At the r2SCAN ΔSCF on r2SCAN+rVV10 geometries level, a surface Zn atom (bonded to 5 O; 1.0 Å below the adsorbate-free surface's top heavy atom; one of 2 alike) beside the adsorbed product of the step OH* + aniline → NHPh* + H2O on hydroxylated w-ZnO(0001) with a bridging OH coverage of 5.6 nm⁻² (areal coverage of 0.92 per square nanometer) (remark: the slab has an unscreened polarization field; the slab's own field lowers the top's lines by roughly 0.2 eV against the substrate's; its calibration, in a metal, may not carry over; the product may have lower forms) shows a Zn 2p3/2 BE (vs. E_vac of the adsorbate-free surface, one-point calibration to experiment) of 1024.17 eV. At the PBEsol ΔSCF on r2SCAN+rVV10 geometries level, a surface Zn atom (bonded to 3 O, and to Cl of the adsorbate; 1.6 Å below the adsorbate-free surface's top heavy atom) beside intact adsorbed TaCl5 on clean amorphous InGaZnO4 surface (areal coverage of 0.86 per square nanometer) (remark: its lab check passed, but had no case like this; one small patch, and a learned potential made the glass; partly dissociated, with a bond stretched by over 18%; its calibration, in a metal, may not carry over; a bond of the surface opens) shows a Zn 2p3/2 BE (vs. E_vac of the adsorbate-free surface, one-point calibration to experiment) of 1027.23 eV.